HSE06 predicts that a Mn-for-Y substitution in cubic Y2O3 (charge +1, spin 3/2, on the Y site with 6 O at a mean 2.28 Å, about S6 symmetry, nucleus: Y with 6 O at 2.24 to 2.37 Å, 3.44 Å from the atom with the most spin, mean of 6 alike) (remark: hardly checked against measurements for such a metal; the isotropic part lacks core polarization) has a ⁸⁹Y isotropic hyperfine coupling constant of -2.01 MHz and a ⁸⁹Y dipolar hyperfine coupling constant T (A∥ = A_iso + 2T) of -0.24 MHz.